First-principles data

Q: What does RPBE on rescaled PBEsol geometries give for the close-packed ledge of type A, with a fourfold microfacet, on (111)-oriented surfaces of Ni in Fm-3m, No. 225 (non-reconstructed (557) vicinal slab, 1 ML step height, 12.0 Å terrace width) (remark: the same calculation in r2SCAN+rVV10 missed its lab check)?
A: The step formation energy per period is 358 meV and the step formation energy per length is 142.7 meV/Å.